First-principles data

1. gas-phase dissociation NMe2Pr → CH3NCH2CH2CH3 + CH3, parent molecule: N,N-dimethylpropylamine: CCSD(T)//ωB97X-D3(BJ) (remark: not checked against measurements) ΔE$_{diss}$(0 K) 3.27 eV
2. the gas-phase dissociation NbO(OMe)2 → NbO(OMe) + OCH3: r2SCAN-D4//ωB97X-D3(BJ) (remark: not checked against measurements) ΔE$_{diss}$(0 K) 4.72 eV
3. gas-phase dissociation n-C4H10 → C2H5 + C2H5, parent molecule: butane: CCSD(T)//ωB97X-D3(BJ) (remark: not checked against measurements) ΔE$_{diss}$(0 K) 3.70 eV
4. gas-phase dissociation ZrCl3(OSiMe3) → ZrCl2(OSiMe3) + Cl: PBE0-D3(BJ)//ωB97X-D3(BJ) (remark: not checked against measurements) ΔE$_{diss}$(0 K) 5.00 eV
5. gas-phase dissociation Mo(CO)2(CNMe) → Mo(CO)(CNMe) + CO, CNMe: methyl isocyanide: PBE0-D3(BJ)//ωB97X-D3(BJ) (remark: not checked against measurements; a ground state's spin is unsure) ΔE$_{diss}$(0 K) 2.65 eV
6. the gas-phase dissociation OCH2CF3 → CF3 + HCHO, parent molecule: 2,2,2-trifluoroethoxyl radical: r2SCAN-D4//ωB97X-D3(BJ) (remark: not checked against measurements) ΔE$_{diss}$(0 K) 0.87 eV
7. gas-phase dissociation NbCl4(SMe) → NbCl3(SMe) + Cl: B2GP-PLYP-D3(BJ)//ωB97X-D3(BJ) (remark: not checked against measurements) ΔE$_{diss}$(0 K) 3.06 eV
8. gas-phase dissociation In(MeCp)Me → InMe + MeCp: r2SCAN-D4//ωB97X-D3(BJ) (remark: not checked against measurements) ΔE$_{diss}$(0 K) 1.18 eV
9. InBrI → InI + Br (gas phase): B2GP-PLYP-D3(BJ)//ωB97X-D3(BJ) (remark: not checked against measurements) ΔE$_{diss}$(0 K) 1.49 eV
10. gas-phase dissociation c-C4F6 → C4F5 (SMILES F[C]1C(F)=C(F)C1(F)F) + F, parent molecule: hexafluorocyclobutene: PBE0-D3(BJ)//ωB97X-D3(BJ) (remark: not checked against measurements) ΔE$_{diss}$(0 K) 4.79 eV
11. gas-phase dissociation Ir(thd)(CO) → Ir(thd) + CO, thd: 2,2,6,6-tetramethyl-3,5-heptanedionato: PBE0-D3(BJ)//ωB97X-D3(BJ) (remark: not checked against measurements) ΔE$_{diss}$(0 K) 3.27 eV
12. the gas-phase dissociation GaH2(OH2) → GaH(OH2) + H: r2SCAN-D4//ωB97X-D3(BJ) (remark: not checked against measurements) ΔE$_{diss}$(0 K) 1.97 eV
13. gas-phase dissociation CoMe(CO) → CoMe + CO: r2SCAN-D4//ωB97X-D3(BJ) (remark: not checked against measurements) ΔE$_{diss}$(0 K) 1.85 eV
14. the gas-phase dissociation triaz → (CH3)2CHNN + NiPr, parent molecule: the neutral radical of the 1,3-diisopropyltriazenido ligand: B2GP-PLYP-D3(BJ)//ωB97X-D3(BJ) (remark: not checked against measurements) ΔE$_{diss}$(0 K) 1.53 eV
15. the gas-phase dissociation NiCl2(SMe2) → NiCl2 + Me2S: ωB97M-V//ωB97X-D3(BJ) (remark: not checked against measurements) ΔE$_{diss}$(0 K) 1.09 eV
16. CF$_3$CHFCHF$_2$ → CHF$_2$CHCF$_3$ + F (gas phase), parent molecule: 1,1,1,2,3,3-hexafluoropropane: CCSD(T)//ωB97X-D3(BJ) (remark: not checked against measurements) ΔE$_{diss}$(0 K) 4.69 eV
17. the gas-phase dissociation RuClBr3 → RuClBr2 + Br: B2GP-PLYP-D3(BJ)//ωB97X-D3(BJ) (remark: not checked against measurements) ΔE$_{diss}$(0 K) 2.35 eV
18. ReO$_3$Cl → ReO$_2$Cl + O (gas phase): PBE0-D3(BJ)//ωB97X-D3(BJ) (remark: not checked against measurements) ΔE$_{diss}$(0 K) 5.94 eV
19. gas-phase dissociation WMe4 → WMe3 + CH3: CCSD(T)//ωB97X-D3(BJ) (remark: not checked against measurements) ΔE$_{diss}$(0 K) 2.92 eV
20. the gas-phase dissociation CoCp(NH3) → Co(NH3) + Cp: r2SCAN-D4//ωB97X-D3(BJ) (remark: not checked against measurements; a ground state's spin is unsure) ΔE$_{diss}$(0 K) 3.52 eV
21. Mo(O)HCl → MoHCl + O (gas phase): r2SCAN-D4//ωB97X-D3(BJ) (remark: not checked against measurements) ΔE$_{diss}$(0 K) 6.72 eV
22. gas-phase dissociation iPr-fmd → (CH3)2CHNCH + NiPr, parent molecule: the neutral radical of the N,N'-diisopropylformamidinato ligand: ωB97M-V//ωB97X-D3(BJ) (remark: not checked against measurements) ΔE$_{diss}$(0 K) 3.65 eV
23. the gas-phase dissociation CH2ClBr → CHClBr + H: CCSD(T)//ωB97X-D3(BJ) (remark: not checked against measurements) ΔE$_{diss}$(0 K) 4.10 eV
24. GeH$_3$(NiPr$_2$)(g) dissociating to GeH$_3$(g) and NiPr$_2$(g): B2GP-PLYP-D3(BJ)//ωB97X-D3(BJ) (remark: not checked against measurements) ΔE$_{diss}$(0 K) 3.00 eV
25. gas-phase dissociation SiMe2(iPr) → SiMe2 + iPr: B2GP-PLYP-D3(BJ)//ωB97X-D3(BJ) (remark: not checked against measurements) ΔE$_{diss}$(0 K) 2.38 eV
26. gas-phase dissociation SiMe2(SH) → SiMe2 + SH: ωB97M-V//ωB97X-D3(BJ) (remark: not checked against measurements) ΔE$_{diss}$(0 K) 2.74 eV
27. Ir(CO)(PH$_3$)(g) dissociating to Ir(PH$_3$)(g) and CO(g): ωB97M-V//ωB97X-D3(BJ) (remark: not checked against measurements) ΔE$_{diss}$(0 K) 2.30 eV
28. the gas-phase dissociation LaBr3 → LaBr2 + Br: ωB97M-V//ωB97X-D3(BJ) (remark: not checked against measurements) ΔE$_{diss}$(0 K) 4.69 eV
29. HfO(OH)$_2$ → Hf(OH)$_2$ + O (gas phase): PBE0-D3(BJ)//ωB97X-D3(BJ) (remark: not checked against measurements) ΔE$_{diss}$(0 K) 6.90 eV
30. gas-phase dissociation InMe2(NEt2) → InMe2 + NEt2: B2GP-PLYP-D3(BJ)//ωB97X-D3(BJ) (remark: not checked against measurements) ΔE$_{diss}$(0 K) 2.71 eV
31. ScH$_2$ → ScH + H (gas phase): r2SCAN-D4//ωB97X-D3(BJ) (remark: not checked against measurements; a ground state's spin is unsure) ΔE$_{diss}$(0 K) 2.78 eV
32. ZrHF$_2$ → ZrHF + F (gas phase): r2SCAN-D4//ωB97X-D3(BJ) (remark: not checked against measurements) ΔE$_{diss}$(0 K) 6.89 eV